DFT results

hexagonal VSi$_{2}$ in P6$_{2}$22, hexagonal, F at a vacancy trap on the Si sublattice, F adjacent to 2 V and 4 Si by r2SCAN meta-GGA -> shortest F-V interatomic distance 2.08 angstrom, shortest F-Si interatomic distance 2.50 angstrom, off-center displacement of F from the vacancy at the nearest ideal Si site 0.54 angstrom